CHCHCHC adsorbed on Mo/Si-terminated tetragonal MoSi2(110) was studied in rev-vdW-DF2, where its shortest bond from adsorbate C to surface Si equals 1.84 Å, its shortest bond from adsorbate C to surface Mo equals 2.37 Å, its longest C-C bond length within the adsorbate equals 1.45 Å and its longest C-H bond length within the adsorbate equals 1.10 Å.

Within HISS, an O vacancy near the interface of GeO2 on Ge(001) (2.7 Å into the amorphous GeO2 from interface 1, at a site bonded to 2 Ge) (remark: one site in one model; shallow levels aren't counted; includes a wider rearrangement of the stack; its rebonding leaves an atom further out short of a bond) is found to have a stable charge with the Fermi level at the VBM of Ge of 0.00 e and a stable charge with the Fermi level at the CBM of Ge of -2 e.

The Mg-S pair (MgIn–SP) in ZB indium phosphide (charge 0, atom: P with 1 Mg at 2.50 Å and 3 In at 2.53 to 2.55 Å, 2.5 Å from the defect) was studied in r2SCAN ΔSCF (remark: such values missed their lab check, which had only other elements; one k-point can split like atoms by about 0.3 eV), where its core-level P 2p binding-energy shift (relative to the perfect crystal) equals -0.36 eV, its initial-state part of the P 2p shift (relative to the perfect crystal) equals -0.45 eV and its final-state (screening) part of the P 2p shift (relative to the perfect crystal) equals 0.09 eV.

Within HSE06, hydrogen interstitial defect in a-In-Hf-O, In/Hf = 5/1 (mean over 8 sites with 3 In around the hydroxyl's O, Fermi level at the conduction band minimum, against ½H2) (remark: a learned potential made the glass; not checked against measurements) is found to have a formation energy (charge +1) of -0.67 eV.

The etch step *RuF + *F → RuF2(g) (the Ru is an adatom, and takes F from the terrace) on RuAl(110) bearing 4.0 F per nm² on the terrace (1.00 nm² slab cell) was studied in r2SCAN+rVV10 (remark: r2SCAN+rVV10's magnetism here may be an artefact), where its Ru-F distance at the transition state (a bond that the reaction forms) equals 2.22 Å, its Al-F distance at the transition state (a bond that the reaction breaks) equals 2.56 Å, its Ru-F distance at the transition state (a bond that the reaction breaks) equals 4.00 Å and its lower bound on the transition state's imaginary frequency equals 143 cm-1.

Within r2SCAN + one-dimensional multiphonon theory with HSE06 coupling, interstitial C next to interstitial O in 4H-SiC [P63mc] (net spin 0 μB at charge 0 and 1 μB at charge -1, in a metastable form at charge 0) (remark: other routes probably dominate; such values missed their lab check badly, and real capture can be far faster) is found to have a direct multiphonon capture cross-section at 300 K (hole capture at charge -1) of 3.7e-18 cm².

The reaction O-GaMe2* + O3 → O-GaMe(OOOMe)* (oxidant's insertion; following O-H* + GaMe3 → O-GaMe2* + CH4; the grafted Ga is bonded to one O and one OH of the surface) on hydroxylated α-cristobalite SiO2(101) with 4.9 single silanols per nm² (in-plane supercell area 1.63 nm²) was studied in RPBE//r2SCAN+rVV10 (remark: not checked against measurements; a higher saddle may lie on the way; a lower path may exist; its electronic state is in doubt; one determinant describes ozone poorly; the saddle covers only a later part of the step; the saddle covers only part of the step; the saddle may be that of another motion), where its reverse barrier equals 2.28 eV.

An N atom (in C8H25N4Sn; bonded to H, 2 C and Sn; donating an H bond to O) of reacted Sn(NMe2)4 (turned into C8H25N4Sn (with H from the slab, on Hf and N)) on aminated m-HfO2(001) surface with bridging NH2 and bridging OH coverages of 3.8 and 3.8 nm⁻², respectively (surface coverage 0.95 nm⁻²) was studied in r2SCAN+rVV10 (remark: the surface is metastable, as it has a lower form; other products may be lower), where its bond length N-H equals 1.04 Å, its bond length N-C equals 1.47 Å, its bond length N-Sn equals 2.28 Å, its hydrogen-bond length from H to its acceptor (donated to O) equals 1.75 Å and its height above the adsorbate-free surface's top heavy atom equals 1.7 Å.

Within r2SCAN+rVV10//rev-vdW-DF2, CH3N(CH)CH3 adsorbed on the Al/Cu-terminated (101) surface of θ-CuAl2 (remark: the same calculation in rev-vdW-DF2 missed its lab check) is found to have a formation energy (against CH4(g), NH3(g) and H2(g)) of 3.19 eV.

Within PBEsol, the band of the antisymmetric C-H stretch of CH3 bonded to Ru and Si (2 modes per cell) at the reacting site after the step SiHMe3 → SiMe3* + H* on pristine Ru(0001) (1.0 nm² per periodic cell) (remark: not checked against measurements; the product may have lower forms) is found to have an infrared intensity (per cell, field normal to the surface) of 0.0 km/mol.

a freestanding (111)-oriented monoclinic Hf0.5Zr0.5O2 (P21/c) thin film with a thickness of 6 cation layers (Hf and Zr in alternate planes, bare, doped with 1 Ge for Hf per 49 Å² cell, dopants in the second cation layer) was studied in LDA on r2SCAN+rVV10 geometries (remark: the same calculation in r2SCAN+rVV10 missed its lab check), where its segregation energy from the film's middle (negative if favorable) equals -0.409 eV per Ge.

Cl on O's site next to Ga on Zr's site in monoclinic ZrO2 [P21/c] (charge +1, spin 1/2, on the O site with 3 Zr at a mean 2.09 Å, about C1 symmetry, nucleus: Zr with 7 O at 2.06 to 2.37 Å, 2.11 Å from the atom with the most spin) was studied in HSE06 (remark: this charge is never the stable one; the isotropic part lacks core polarization), where its axial ⁹¹Zr hyperfine coupling b (A∥ = a + 2b) equals 0.51 MHz.

the reaction Hf(N(CH3)2)4* → Hf(CH3NCH2)(N(CH3)2)3* + H* on Si-terminated HfSi(210) (axes b < c < a) was studied in r2SCAN+rVV10//rev-vdW-DF2 (remark: the same calculation in rev-vdW-DF2 missed its lab check), where its activation barrier from the adsorbed reactant equals 0.94 eV and its energy of the transition state relative to the gas-phase reactant equals -2.14 eV.

Within harmonic transition-state theory on rev-vdW-DF2, the reaction NiCl2* + SiI3* → NiCl* + SiClI3* on Ni/Si-terminated NiSi(010) (axes b < a < c) (remark: this method missed its lab check on barriers; an adsorbate has partly split; a reactant or product has no intact minimum; further bonds break past the saddle) is found to have a log10 of the forward rate constant in s⁻¹ (200 °C, per site at unit coverages) of 9.7, a log10 of the forward rate constant in s⁻¹ (300 °C, per site at unit coverages) of 10.2 and a log10 of the forward rate constant in s⁻¹ (400 °C, per site at unit coverages) of 10.5.

oxygen vacancy (V_O) close to the interface between amorphous HfO2 and amorphous SiO2 (z = 1.5 Å into amorphous SiO2, with z = 0 at interface 1) was studied in HISS (remark: one site in one model; a metastable level in HSE06; the same calculation in HSE06 missed its lab check), where its transition level above valence band of amorphous HfO2 (+2/+1) equals 4.47 eV and its transition level above valence band of amorphous HfO2 (+1/0) equals 3.58 eV.

Ni(CH2CHCH2)2 on the Al-terminated (10-11) surface of Ni2Al3 was studied in detailed balance with unit sticking on RPBE//rev-vdW-DF2 (remark: the same calculation in rev-vdW-DF2 missed its lab check on binding energies; some starts fell apart, so it may be short-lived), where its log10 of the desorption rate constant in s⁻¹ (200 °C) equals -5.4, its log10 of the desorption rate constant in s⁻¹ (300 °C) equals -1.6 and its log10 of the desorption rate constant in s⁻¹ (400 °C) equals 1.1.